formula, space group, system, method, electron affinity (EA) [eV]
Fe2 S2 Tl1(041) slab, "Cmcm, #63", "outermost layer S, subsurface 2 Fe, from the bulk band edges", DFT-HSE06, 3.36
Ag2 Hg1 S1 Sn1 Te3(010) slab, "Cm, #8", "outermost layer Te, subsurface Ag, from the bulk band edges", r²SCAN+rVV10, 5.25